Simulation summary

compound, symmetry, system, functional, remark, result
a free-standing (101) film of 6 cation layers cut from tetragonal (P42/nmc) ZrO2, -, "indexed on a 3.6 × 3.6 × 5.2 Å cell, bare, doped with 2 Sc for Zr and 1 O vacancy per 45 Å² cell, dopants in the second cation layer", r²SCAN+rVV10, not checked against measurements; the doped film is only metastable, Sc solution energy with bixbyite Sc2O3 as source and monoclinic ZrO2 as sink 0.047 eV per Sc; vacuum-level offset of the doped film minus that of the undoped film (dopant-side face relative to the opposite face) -0.92 eV
wurtzite ZnO, P63mc, "C on O's site, net spin 1 μB at charge +3 and 0 μB at charge +2, in a metastable form at charge +3", HSE06, one charge is never the lowest (negative U); such values missed their lab check, emission bandwidth at 0 K for electron capture by a center of charge +3 0.35 eV
gas-phase ligand exchange between Sn(CH3)4 and Si2H6 to form SnH(CH3)3 and CH3SiH2SiH3, -, -, transition-state theory with Eckart tunneling on ωB97M-V//ωB97X-D3(BJ), not checked against measurements, log10(k∞/cm³ molecule⁻¹ s⁻¹) at 100 °C -48.6; log10(k∞/cm³ molecule⁻¹ s⁻¹) at 200 °C -41.3; log10(k∞/cm³ molecule⁻¹ s⁻¹) at 300 °C -36.5; log10(k∞/cm³ molecule⁻¹ s⁻¹) at 400 °C -33.1
"SiCl4/N(CH3)2-covered tetragonal WSi2(112) (Si-terminated, 4.0 N(CH3)2/nm²)", -, 1.24 nm² cell, RPBE//rev-vdW-DF2, the same calculation in rev-vdW-DF2 missed its lab check on clean surfaces, adsorption energy ΔE_ads (exothermic negative) 0.33 eV; weakening of adsorption relative to the clean surface (positive if weaker) 0.10 eV
V_O in a-In-Si-Zn-O (In:Si:Zn = 3:1:2), -, mean over sites, HSE06 (relaxed in HSE06), "a learned potential made the glass; not checked against measurements; the RPA puts such levels lower in energy; leaves out sites that trap nothing, so probably too deep for the whole film; some of its traps are shallow in r2SCAN, and may ionise in a larger cell", "charge-state transition level (0/+2) under the CBM -0.19 eV; +2/0 defect level depth below the conduction band edge (positive = below EC), after any hop to a lower-energy site in each charge state -0.22 eV; ε(+2/0) below the CBM, with both charge states at the same site 0.04 eV"
SiH2Cl2 on GaAs(110) where each outermost Ga holds one OH and each outermost As holds one H, -, "coverage 0.74 per nm², reacted: split into SiOH3Cl (with OH from the surface, unbound) and Cl (on Ga), 1 Si-Cl bond opened", rev-vdW-DF2//r²SCAN+rVV10, "not checked against measurements; the surface is metastable, as it has a lower form; other products may be lower", adsorption energy of the reacted state relative to the gas-phase molecule (negative if exothermic) -1.62 eV
otherwise clean Si0.5Ge0.5(001)-(2×1) coherently strained to Si (−2.0% strain), -, "reaction SnH2* → SnH* + H* (decomposition of an adsorbed fragment; the group's H moves to a surface Ge atom that is bonded to its site) bridging neighbouring atoms of two dimers in one row (Si and Si), 2.36 nm² cell", transition-state theory on HSE06-D3(BJ)//r²SCAN+rVV10, "r2SCAN+rVV10 missed its lab check on barriers; a state with two lone dangling bonds may have a lower, spin-polarized form; one random arrangement of the alloy", log10(k/s⁻¹) at 400 °C 8.2; log10(k/s⁻¹) at 600 °C 9.2; log10(k/s⁻¹) at 800 °C 9.9; log10(k/s⁻¹) at 1000 °C 10.3
α-quartz SiO2, -, "nearest-neighbor H_i–P_Si pair, net spin 1 μB at charge +1 and 0 μB at charge 0, in a metastable form at charge 0", HISS, it has rearranged away from the named sites; one charge is never the lowest (negative U); one vibration describes it poorly; such values missed their lab check, "Huang–Rhys factor on the q = +1 potential energy surface, starting from the q = 0 structure 24; effective vibrational quantum ħΩ at charge +1 along the generalized coordinate Q between charge states +1 and 0 75 meV; Huang–Rhys factor on the q = 0 potential energy surface, starting from the q = +1 structure 26; effective vibrational quantum ħΩ at charge 0 along the generalized coordinate Q between charge states +1 and 0 79 meV; emission bandwidth at 0 K for electron capture by a center of charge +1 0.65 eV; PL FWHM (0 K, hole capture, initial charge 0) 0.61 eV"
β-Ga2O3, C2/m, "Ti on Ga's site next to a vacancy of Ga, in its lowest form at each charge", DD-r²SCAN, its two charges lie on unlike sites or axes; not checked against measurements, "charge-state transition level (−2/0) referenced to the VBM 2.59 eV; pressure coefficient of ε(0/-2) − EV 18 meV/GPa; shift per unit pressure of the (0/-2) trap depth measured from the conduction band edge, EC − ET 27 meV/GPa"
cyclo-C(CH2CH2)CHCHCHCH adsorbed on the Al/Ru-terminated RuAl(110) surface, -, -, rev-vdW-DF2, -, "Bader charge on the adsorbate (net) -1.00 e; adsorbate-induced work function change, one adsorbate per 1.01 nm² -0.87 eV; highest harmonic wavenumber of the adsorbate 3087 1/cm"
4H-SiC, P63mc, "Mg on Si's site next to P on C's site, in its lowest form at each charge", HSE06, not checked against measurements, "lowest of the three principal elastic dipole components, charge -1, Fermi level pinned to the VBM (positive = lattice dilation) 21.9 eV; intermediate principal value of the force dipole tensor (elastic dipole, positive for dilation of the crystal) in the -1 charge state, EF at the valence band top 28.3 eV; maximum eigenvalue of the elastic dipole tensor Pij for q = -1 and EF = E_VBM (positive = expansive) 28.3 eV"
hexagonal GaN, P63mc, "cleavage through a sheet of interstitial O in the (10-10) plane, wurtzite structure, 1.51 O per nm² or 1 per 4 primitive cells of the plane, neutral cell, cut between atomic planes 1.84 Å apart, with Ga and N outermost on both sides", r²SCAN, on a k-mesh that may miss the band edges, calculated band gap at large rigid separation 0.55 eV
H2O* dissociation to OH* + H* on Cl/Ir(111) with 7.8 Cl atoms/nm², -, 1.03 nm² cell, harmonic transition-state theory on r²SCAN+rVV10//rev-vdW-DF2, "the same calculation in rev-vdW-DF2 missed its lab check on clean surfaces' barriers; the layer rearranges into a higher form than its reference, and a lower one may exist; the search may have missed a lower arrangement of the layer", "decadic logarithm of the forward rate coefficient in s⁻¹ at 200 °C -3.0; decadic logarithm of the forward rate coefficient in s⁻¹ at 300 °C -0.2; decadic logarithm of the forward rate coefficient in s⁻¹ at 400 °C 1.8; log10 kb (s⁻¹ per site, unit coverages) at 300 °C 10.0; base-10 logarithm of the reaction probability per incident gas molecule at 300 °C, if not blocked by the layer -8.3"
C2H5 on Ru(0001) with 9.8 preadsorbed CO per nm², -, 1.02 nm² cell, rev-vdW-DF2, -, smallest bond length between C of the adsorbate and Ru of the surface 2.18 Å; smallest bond length between H of the adsorbate and Ru of the surface 1.94 Å; largest C-H bond length inside the adsorbate 1.15 Å; d_C–C of the adsorbed species 1.52 Å
cubic Y2O3, Ia-3, "F on O's site next to Hf on Y's site, charge -1, spin 1/2, on the Y site with 6 O at a mean 2.28 Å, about C1 symmetry, nucleus: Y with 6 O at 2.24 to 2.38 Å, 3.71 Å from the atom with the most spin", DD-PBE0 on HSE06 geometries, "hardly checked against measurements for such a metal; the orbital term is left out, and may be large; the isotropic part lacks core polarization", isotropic part of the ⁸⁹Y hyperfine tensor -21.5 MHz; Y-89 axial HFCC b (A∥ = a_iso + 2b) -2.98 MHz
polar Pca2₁ phase of HfO2 with 6.25 cat.% Y and compensating vacancies on 1.56% of O sites, -, "clamped to the polar phase's (001) plane at -3% biaxial strain, in its own lowest orientation, one quasi-random Hf30Y2O63 cell", r²SCAN+rVV10, -, effective coordination number of Y 6.3; mean bond length at Y sites 2.245 Å; effective coordination number of Hf 6.7; mean bond length at Hf sites 2.120 Å; effective coordination number of O 3.4; mean bond length at O sites 2.123 Å
reaction AlH(CH3)2* → Al(CH3)2* + H* on Al-terminated γ-TiAl(110) precovered with 7.3 Br per nm², -, 1.37 nm² cell, r²SCAN+rVV10//rev-vdW-DF2, "the same calculation in rev-vdW-DF2 missed its lab check on clean surfaces' barriers; the layer has a lower arrangement that the search missed; the barrier may be too high, as the path starts above the reactants' lowest state; the saddle has no imaginary mode on a rigid slab; the surface itself rearranges; may include a further rebuilding of the surface; the slab's lower magnetic state isn't used; it binds differently on the clean surface", "change in apparent activation energy relative to the clean surface, both measured from the gas phase 1.04 eV"
β-phase ZrF4(100) with a single added ZrF4 unit, -, "reaction Zr* + 4 F* + 3 Si(CH3)3(OCH3)(g) → ZrF(OCH3)3(g) + 3 SiF(CH3)3(g) at the added Zr atom (originally bonded to 6 F), 1.54 nm² cell", RPBE//r²SCAN+rVV10, r2SCAN+rVV10 missed its lab check on which materials etch, total reaction energy per atom removed -0.56 eV
third intermediate in the aqueous cleavage of the Ti-O bond of Ti(OH)3-OSi(OH)3 (a cluster model of a silicate of Ti) by H3PO4, -, "3 further explicit waters, etchant at 1 mol/L, a path on which the metal first binds the new group; at this point: with the bond whole and a new group other than water on the metal", ωB97M-V/SMD//B3LYP-D4, -, Ti-O Wiberg bond order (bond to the leaving group) 0.38; q_IAO(central Ti) 1.49 e; IAO partial charge of the leaving oxygen atom -0.85 e
fluorinated m-HfO2(001) with 7.6 bridging F/nm², -, "F atom (in C4F5; bonded to C, and to Hf of the surface) of reacted hexafluorobutadiene (split into C4F5 (on Hf and O) and F (on Hf)), coverage 0.95 per nm²", PBEsol ΔSCF on r²SCAN+rVV10 geometries, "its lab check passed, but had no case like this; one of several forms of this termination; the surface is metastable, as it has a lower form; other products may be lower", "F 1s binding energy (referenced to the vacuum level of the adsorbate-free surface, calibrated to one measured line) 693.38 eV"
tetragonal HfSiO4, I41/amd, "Fe_Hf center, charge -2, spin 2, about D2d symmetry, nucleus: O with 1 Si at 1.63 Å and 2 Hf at 2.08 to 2.32 Å, 4.56 Å from the atom with the most spin, mean of 4 alike", r²SCAN on HSE06 geometries, in a test radical the isotropic part was over 25% off the all-electron value, ¹⁷O Fermi contact term -0.57 MHz; A_dip(¹⁷O) (A∥ = A_iso + 2A_dip) -0.17 MHz
"AbC AbC-stacked ZrSSe/ZrS2 heterobilayer with ZrSSe on top, ordered S-Zr-Se from the bottom", -, "sites lettered from the bottom, anions in capitals, strained to a common lattice", HSE06 on r²SCAN+rVV10 geometries, not checked against measurements, calculated electronic band gap 1.3 eV
"In_n (n = 3) on O-precovered Mo(110) (½ ML O in threefold hollows, 2×1 periodicity)", -, "lowest form found, unreacted with the surface", PBEsol, the same calculation in r2SCAN+rVV10 missed its lab check, "cluster binding energy per atom vs. separated adatoms on the surface (positive = bound) 0.10 eV; ΔE for detaching one adatom to infinite separation on the surface 0.14 eV; cohesive energy per atom of the adsorbed cluster, including its bonding to the surface, vs. free atoms (positive = bound) 2.83 eV"
single Rh atom adsorbed on monolayer hexagonal BN, -, -, PBEsol, the same calculation in r2SCAN+rVV10 missed its lab check on metal adatoms, energy change on adsorbing an isolated atom on the surface (negative if bound) -1.711 eV
a single Zr adatom at a close-packed step of V(110), -, -, transition-state theory on r²SCAN+rVV10 with PBEsol's prefactor, this method missed its lab check on barriers; the search for paths was incomplete; the program warned about an electronic state, hop frequency per pathway on the terrace at 25 °C 1.6e+10 s⁻¹; hop frequency per pathway on the terrace at 100 °C 4.3e+10 s⁻¹
hexagonal TiB2, P6/mmm, "vacancy-mediated migration of Os, on Ti's site, paired with a vacancy of Ti, rich limits set by the pure elements or spontaneous vacancies, ignoring other compounds", RPBE on r²SCAN geometries, the same calculation in r2SCAN missed its lab check; may not be converged with the cell's size; diffusion in real samples may be far faster, "activation energy of diffusion with equilibrium vacancies, Ti-rich 9.68 eV; activation energy of diffusion with equilibrium vacancies, B-rich 6.57 eV"
AlCpI2 adsorbed on Al-terminated NiAl(100), -, -, optB88-vdW//rev-vdW-DF2, "the same calculation in rev-vdW-DF2 missed its lab check; an adsorbate's ring lies on the surface, and has nearly left its metal", "adsorption energy ΔE_ads (exothermic negative) -3.63 eV; ΔE_form (ref. Al(s), CH4(g), HI(g), H2(g)) 0.05 eV"
reaction Ti(N(CH3)2)2Cl2* → Ti(N(CH3)2)Cl2* + N(CH3)2* on Al-terminated Al3Ti(110) precovered with 2.9 N(CH3)2 per nm², -, 1.4 nm² cell, rev-vdW-DF2, "this method missed its lab check on clean surfaces' barriers; the layer rearranges into a higher form than its reference, and a lower one may exist", "ETS − EIS, with the adsorbed reactant as initial state 1.10 eV; energy of the activated complex relative to the reactant in the gas phase 0.45 eV; change in apparent activation energy relative to the clean surface, both measured from the gas phase 1.97 eV"
InP, -, "nearest-neighbor H_i–H_i pair, charge 0, D2d symmetry, local vibrational mode: the highest of 3, mainly a stretch of H-H", r²SCAN, -, "harmonic frequency 4164 1/cm; harmonic mode frequency ω (64-site supercell, Brillouin zone sampled at one point) 4183 1/cm; harmonic vibrational frequency of the doubly deuterated defect (both H → D) 2945 1/cm"
TS4 for the aqueous cleavage of the Si-O bond in the SiF3-OSi(OH)3 cluster model of SiO2 by H3PO4, -, "2 further explicit waters, etchant at 1 mol/L, associative path; at this point: Si-O breaks", B3LYP-D4/C-PCM, the vibrations don't confirm a saddle, length of the Si–O bond to the leaving group 2.556 Å; imaginary frequency (absolute value) 21 1/cm
surface obtained by adding 9.1 O atoms per nm² to bare Cu(111), -, "recoil ejection of Cu from the surface, kick along the outward normal to the Cu atom, which has 6 Cu-Cu and 2 Cu-O bonds to the surface and lies 0.75 Å below the highest atom, 0.66 nm² cell at 0 K, one trajectory after a recoil of 7.825 eV", r²SCAN molecular dynamics, "may be off, as the trajectory didn't conserve energy well", restoring force on Cu at 108.06 fs 0.63 eV/Å; restoring force on Cu at 135.06 fs 0.42 eV/Å; restoring force on Cu at 162.06 fs 0.10 eV/Å
gaseous Sn(tBu)(NMe2)2, -, name: (tert-butyl)bis(dimethylamido)tin, G0W0@ωB97X-D3(BJ)//ωB97X-D3(BJ), not checked against measurements, "vertical ionization energy from occupied level 7 (counted from the HOMO, degenerate levels as one) 9.8 eV; vertical ionization energy from occupied level 8 (counted from the HOMO, degenerate levels as one) 11.0 eV; vertical ionization energy from occupied level 9 (counted from the HOMO, degenerate levels as one) 11.8 eV; vertical ionization energy from occupied level 10 (counted from the HOMO, degenerate levels as one) 12.7 eV; vertical ionization energy from occupied level 11 (counted from the HOMO, degenerate levels as one) 13.0 eV; vertical ionization energy from occupied level 12 (counted from the HOMO, degenerate levels as one) 13.4 eV"